Computed values

When GeSiW (Cmmm) ((001) in-plane biaxial strain of -1.2%) is calculated with r2SCAN, the electronic density of states near the Fermi level (within about 0.2 eV) is 0.121 states/eV per atom.
We ran PBEsol on iron platinum (Imm2) (sheared by +1.8% between the [100] and [010] axes) and found that its electronic density of states near the Fermi level (within about 0.2 eV) is 0.807 states/eV per atom, its spin polarization near the Fermi level is -35.53 %, its largest atomic spin magnetic moment is 2.972 μB, its strain energy Es is 2.057 meV per atom and its shearing stress is 2.694 GPa. Experiment gives unstrained FePt (CuAuI type, P4/mmm) an ordered moment of 2.8 μB (for Fe, 300 K, ordered, moment parallel to c, neutron diffraction).
When Ag2Na (Fd-3m) is calculated with PBE, the electronic density of states near the Fermi level (within about 0.2 eV) is 0.291 states/eV per atom.
We ran PBE on α′-Ag3In (Pm-3m) (+0.8% biaxial strain in the (111) plane) (remark: doubtful) and found that its electronic density of states near the Fermi level (within about 0.2 eV) is 0.317 states/eV per atom and its strain energy Es is 0.126 meV per atom.
When AuCo2FeNi4 (Pmm2) ((100) in-plane biaxial strain of +2%) is calculated with PBE, the electronic density of states near the Fermi level (within about 0.2 eV) is 1.000 states/eV per atom, the spin polarization near the Fermi level is -67.29 % and the largest atomic spin magnetic moment is 2.713 μB.
We ran AM05 on Al2FeMnSn2 (P-4m2) ((001) in-plane biaxial strain of -3.6%) and found that its electronic density of states near the Fermi level (within about 0.2 eV) is 0.703 states/eV per atom, its spin polarization near the Fermi level is -47.90 %, its largest atomic spin magnetic moment is 2.002 μB, its strain energy Es is 31.91 meV per atom and its mean biaxial stress (tension positive) is -9.242 GPa.
When hexagonal niobium diboride (+1% uniaxial deformation along [0001]) is calculated with PBEsol, the electronic density of states near the Fermi level (within about 0.2 eV) is 0.342 states/eV per atom, the avg. Fermi velocity vF is 8.261 10⁵ m/s, the strain energy Es is 1.040 meV per atom and the uniaxial stress (+ tensile, − compressive) is 3.760 GPa.
We ran PBEsol on Sn2GeSb (Cm) and found that its electronic density of states near the Fermi level (within about 0.2 eV) is 0.449 states/eV per atom and its avg. Fermi velocity vF is 9.380 10⁵ m/s.
When VPtS2Se2 (C2/m) (+3% uniaxial strain along [001]) is calculated with optB88-vdW, the electronic density of states near the Fermi level (within about 0.2 eV) is 0.402 states/eV per atom, the spin polarization near the Fermi level is 61.56 % and the largest atomic spin magnetic moment is 1.272 μB.
When Ir2Pd (I4/mmm) ((001) in-plane biaxial strain of -0.8%) is calculated with SCAN, the electronic density of states near the Fermi level (within about 0.2 eV) is 1.092 states/eV per atom, the avg. Fermi velocity vF is 4.429 10⁵ m/s, the strain energy Es is 2.961 meV per atom and the mean biaxial stress (tension positive) is -4.199 GPa.
We ran optB88-vdW on Hf2N4TiZr (P2/m) ((001) in-plane biaxial strain of -1%) and found that its electronic density of states near the Fermi level (within about 0.2 eV) is 0.369 states/eV per atom.
When Rb (Im-3m) is calculated with PBEsol, the electronic density of states near the Fermi level (within about 0.2 eV) is 0.896 states/eV per atom and the avg. Fermi velocity vF is 7.298 10⁵ m/s.
We ran r2SCAN on Cu3Ni3Sn2 (R-3m) (at a pressure of 20 GPa) and found that its electronic density of states near the Fermi level (within about 0.2 eV) is 0.363 states/eV per atom.
When Hf2Cd (I4/mmm) is calculated with RPBE, the electronic density of states near the Fermi level (within about 0.2 eV) is 0.654 states/eV per atom and the avg. Fermi velocity vF is 3.296 10⁵ m/s.
When MgGe2SnTe5 (P3m1) is calculated with rev-vdW-DF2, the electronic density of states near the Fermi level (within about 0.2 eV) is 0.625 states/eV per atom.
We ran SCAN on Fe4MgPb (P-6m2) (at a pressure of 10 GPa) and found that its electronic density of states near the Fermi level (within about 0.2 eV) is 0.656 states/eV per atom, its spin polarization near the Fermi level is -55.07 % and its largest atomic spin magnetic moment is 2.748 μB.
When Nb2O6PbSr (P4/mmm) is calculated with optB88-vdW, the electronic density of states near the Fermi level (within about 0.2 eV) is 0.311 states/eV per atom.
When HfRu2Y (P4/mmm) (constrained to the ScHfRu2 lattice) is calculated with PBEsol, the electronic density of states near the Fermi level (within about 0.2 eV) is 0.360 states/eV per atom and the avg. Fermi velocity vF is 7.476 10⁵ m/s.
When MoNTi (R3m) (constrained to the TiMoC lattice) is calculated with LDA, the electronic density of states near the Fermi level (within about 0.2 eV) is 0.595 states/eV per atom and the avg. Fermi velocity vF is 3.339 10⁵ m/s.
We ran PBEsol on simple cubic antimony (at a pressure of 2 GPa) (remark: doubtful) and found that its electronic density of states near the Fermi level (within about 0.2 eV) is 0.473 states/eV per atom.
When AlBe (P-6m2) (at a pressure of 4 GPa) is calculated with revPBE, the electronic density of states near the Fermi level (within about 0.2 eV) is 0.366 states/eV per atom and the avg. Fermi velocity vF is 12.12 10⁵ m/s.
When O4TiW (I-4m2) (at a pressure of 5 GPa) is calculated with LDA, the electronic density of states near the Fermi level (within about 0.2 eV) is 0.279 states/eV per atom.
When Ge3LiO4 (Cmmm) (at a pressure of 20 GPa) is calculated with PBE, the electronic density of states near the Fermi level (within about 0.2 eV) is 0.195 states/eV per atom.
When Al3Co2CuW2 (Pmmm) ((100) in-plane biaxial strain of -0.75%) is calculated with PBE, the electronic density of states near the Fermi level (within about 0.2 eV) is 0.760 states/eV per atom, the strain energy Es is 0.683 meV per atom and the mean biaxial stress (tension positive) is -1.228 GPa.